Crystal	Symmetry	Case	Theory	Remark	Result
IrSc6O12	R-3, rhombohedral	-	r²SCAN+D3(BJ)	-	volume 11.2 Å³/atom
Hf3C2Si	P6_3/mmc, hexagonal	niobium substitutional on hafnium (3-fold site), 1/18 substitution	MS0	-	density of states within about 0.4 eV of the Fermi level 0.266 states/eV per atom
NiLaSb	P6_3/mmc, hexagonal	silicon substitutional on antimony, 1/8 substitution	DFT (LDA)	-	density of states within about 0.4 eV of the Fermi level 0.646 states/eV per atom
MoWS3Se	P2/m, monoclinic	sheet, 1-layer slab	HSE06+D3	-	mean distance to the nearest neighbour 2.406 Å; height between the outermost atoms 3.260 Å; lattice constant a 3.172 Å; lattice constant b 5.494 Å
CdHgSSe	Pmn21	-	hybrid DFT (HSE06)	-	formation energy -0.51 eV/atom
Zn4CoSc5	P4/mmm, tetragonal	mercury substitutional on zinc (8-fold site), 1/16 substitution	r²SCAN+rVV10	-	density of states within about 0.4 eV of the Fermi level 0.658 states/eV per atom; spin polarisation near the Fermi level 4.23 %; largest spin moment on one atom 1.417 μB
Y4CN(1 1 0)	Imma, orthorhombic	t_film = 7.5 Å	hybrid DFT (HSE06)	-	density of states within about 0.2 eV of the Fermi level 0.543 states/eV per atom
Pd2Pt2Ca2P3(1 0 0)	I-4m2, tetragonal	t_film = 6.1 Å	DFT (r2SCAN)	doubtful	density of states within about 0.2 eV of the Fermi level 0.433 states/eV per atom
CoZrHfSi2(0 1 0)	C2/m, monoclinic	t_film = 3.8 Å	r²SCAN+rVV10	-	surface energy 2.73 J/m2
MnFe9CoPt	P4mm	Cu substituting for Fe (site 2 of 6), 1 in 18	DFT-PBEsol	-	substitution energy 0.65 eV
VTaGe	P-62m, hexagonal	tin substitutional on vanadium, 1/9 substitution	PBEsol+DMFT	-	largest lasting moment of a d shell in the paramagnet 0.628 μB; largest instantaneous moment of a d shell 1.963 μB
Au2Pd8Te	C2/m, monoclinic	-	DFT-PBEsol	-	volume 15.5 Å³/atom